DFT results

## W-substituted Σ5 (310)[001] STGB (Ru site) of CsCl-type RuAl, with 1.18 solute atoms per square nanometre
DFT (PBEsol) results
remark: not checked against measurements
segregation energy from the same sort of site in bulk RuAl (negative if bound) (most stable site): -1.29 eV